Simulation summary

## one N2 molecule on free-standing monolayer 1H-MoS2 with a vacancy of one Mo and three of its S neighbours (cut from the upper face)
HSE06-D3(BJ) on r²SCAN+rVV10 geometries results
remark: r2SCAN+rVV10 missed its lab check on the few such cases measured; the defect has reconstructed, with an atom moved to another site
E_ads,phys (upper side, < 0 if bound): -0.207 eV

## one CH4 molecule on free-standing graphene with a 16-atom hole (four rings, fused as in pyrene) whose 10 rim atoms are replaced by O
RPBE-D3(0) on r²SCAN+rVV10 geometries results
remark: r2SCAN+rVV10 missed its lab check on the few such cases measured
adsorption energy E_ads in the physisorbed state (negative when bound): -0.122 eV

## clean AlSb(110) surface, reaction InCH3(g) → InCH3* (adsorption of a growth species), 1.61 nm² simulation cell
RPBE//r²SCAN+rVV10 results
remark: not checked against measurements
adsorption energy E_ads (negative if bound): -1.12 eV

## H-passivated InN(000-1), reaction GaCH3(g) → GaCH3* (adsorption of a growth species), 0.75 ML H coverage, 1.30 nm² surface cell
rev-vdW-DF2//r²SCAN+rVV10 results
remark: not checked against measurements
adsorption energy E_ads (negative if bound): -1.39 eV

## atomic H on the TiN(100) surface, H coverage 1.4 atoms/nm², lowest-energy site
BEEF-vdW on rescaled rev-vdW-DF2 geometries results
remark: the same calculation in rev-vdW-DF2 missed its lab check on pure metals; run without spin, though it may be magnetic
ΔE_ads for ½ H2(g) + * → H* (negative if exothermic): 0.38 eV

## atomic C on the Al-terminated γ-TiAl(110) surface, indices of the four-atom cell, 1.5 C atoms/nm², most stable site
RPBE on rescaled rev-vdW-DF2 geometries results
remark: the same calculation in rev-vdW-DF2 missed its lab check on pure metals
C adatom binding energy (gas reference: CH4 − 2 H2, exothermic negative): 1.57 eV

## one He atom on free-standing monolayer h-BN with a 16-atom hole (four rings, fused as in pyrene) whose 10 rim atoms each carry one H, after relaxation the defect differs on its two sides, one called upper
HSE06-D3(BJ) on r²SCAN+rVV10 geometries results
remark: r2SCAN+rVV10 missed its lab check on the few such cases measured
E_ads,phys (upper side, < 0 if bound): -0.027 eV

## atomic N on the Nb(110) surface, 1.6 N atoms/nm², most stable site
r²SCAN+rVV10 on rescaled rev-vdW-DF2 geometries results
remark: the same calculation in rev-vdW-DF2 missed its lab check on pure metals
adsorption energy of N relative to gas-phase NH3 − 3/2 H2 (negative = exothermic): -2.01 eV

## one Ne atom on free-standing monolayer h-BN with a 16-atom hole (four rings, fused as in pyrene) whose 10 rim atoms each carry one H, after relaxation the defect differs on its two sides, one called upper
rev-vdW-DF2 on r²SCAN+rVV10 geometries results
remark: r2SCAN+rVV10 missed its lab check on the few such cases measured
adsorption energy (in its physisorption well on the way in from above, negative if bound): -0.044 eV

## atomic B on the Si-terminated MnP-type RhSi(011) surface, axes b < a < c, 1.3 B atoms/nm², most stable site
RPBE on rescaled rev-vdW-DF2 geometries results
remark: the same calculation in rev-vdW-DF2 missed its lab check on pure metals
adsorption energy of B relative to gas-phase BH3 − 3/2 H2 (negative = exothermic): 0.20 eV

## atomic silicon adsorbed on the aluminum-terminated (100) surface of NiAl, Si coverage 1.5 atoms/nm², lowest-energy site
r²SCAN+rVV10 on rescaled rev-vdW-DF2 geometries results
remark: the same calculation in rev-vdW-DF2 missed its lab check on pure metals; the clean slab may be magnetic
ΔE_ads(Si) with respect to solid Si, exothermic negative: -0.91 eV

## one N2 molecule on free-standing monolayer h-BN with a triangular 16-atom hole (ten B and six N) whose 12 rim atoms are replaced by O, after relaxation the defect differs on its two sides, one called upper
rev-vdW-DF2 on r²SCAN+rVV10 geometries results
remark: r2SCAN+rVV10 missed its lab check on the few such cases measured
adsorption energy (in its physisorption well on the way in from above, negative if bound): -0.119 eV

## clean InSb(110) surface, reaction GaCH3(g) → GaCH3* (adsorption of a growth species), 1.80 nm² simulation cell
rev-vdW-DF2//r²SCAN+rVV10 results
remark: not checked against measurements
adsorption energy E_ads (negative if bound): -1.34 eV

## Cl_ad on the (100) face of W, Cl coverage 1.2 atoms/nm², lowest-energy site
r²SCAN+rVV10 on rescaled rev-vdW-DF2 geometries results
remark: the same calculation in rev-vdW-DF2 missed its lab check on pure metals
Cl adsorption energy relative to gas-phase HCl − ½ H2, negative when exothermic: -2.52 eV

## P_ad on the (100) face of Rh, P coverage 1.7 atoms/nm², lowest-energy site
rev-vdW-DF2 results
remark: this method missed its lab check on pure metals
adsorption energy of P relative to gas-phase PH3 − 3/2 H2 (negative = exothermic): -2.99 eV

## clean GaP(110) surface, reaction P2(g) → P2* (adsorption of a growth species), computational cell spanning 1.25 nm^2
HSE06-D3(BJ)//r²SCAN+rVV10 results
remark: not checked against measurements
adsorption energy (negative if bound): -1.47 eV

## P_ad on the (100) face of Cu, P coverage 1.7 atoms/nm², lowest-energy site
r²SCAN+rVV10 on rescaled rev-vdW-DF2 geometries results
remark: the same calculation in rev-vdW-DF2 missed its lab check on pure metals
adsorption energy of P relative to gas-phase PH3 − 3/2 H2 (negative = exothermic): -1.26 eV

## atomic C on the Ru(10-11) surface, 1.5 C atoms/nm², most stable site
rev-vdW-DF2 results
remark: this method missed its lab check on pure metals
C adatom binding energy (gas reference: CH4 − 2 H2, exothermic negative): 0.49 eV

## atomic O on the Si/Ti-terminated C54-TiSi2(131) surface, axes a < b < c, 1.4 O atoms/nm², most stable site
rev-vdW-DF2 results
remark: this method missed its lab check on pure metals
E_ads(O) vs. H2O(g) − H2(g) (exothermic if < 0): -1.94 eV